{"compound": "La2NiPd", "space_group": "#11", "method": "r2SCAN", "unscreened plasma energy of free electrons [eV]": 4.37, "least unscreened plasma energy over polarisations [eV]": 3.74, "lowest plasmon [eV]": 11.24, "plasmonic quality −ε1/ε2 at 633 nm": 0.11, "sunlight absorbed by an opaque piece [%]": 42, "daylight through a 10 nm film [%]": 25}
{"compound": "AgLa2Pt3Zn4", "space_group": "#115", "method": "r2SCAN", "energy of formation [eV/atom]": -0.7}
{"compound": "NaInGa2Cl8", "space_group": "P-3", "method": "r²SCAN+rVV10 shifted to the HSE06 gap", "onset of direct absorption at 1 per μm [eV]": 5.74, "calculated onset above band gap [eV]": 0.21, "onset of direct absorption at 10 per μm [eV]": 5.74, "direct absorption at 589 nm [per μm]": 0.00, "efficiency of an ideal solar cell 0.5 μm thick by direct absorption [%]": 0.0}
{"compound": "FeNi5Zn4", "space_group": "P4/mmm", "method": "r2SCAN", "absorption of a small sphere in water (400 to 700 nm) [μm²/μm³]": 21, "absorption of a small sphere in water (700 to 1350 nm) [μm²/μm³]": 4.7}